DFT results

| Formula | Space group | Functional | Computed bandgap energy [eV] |
|---|---|---|---|
| trigonal Mg2ZnAs2 | P3m1, trigonal | an optimally tuned hybrid with spin-orbit coupling | 1.18 |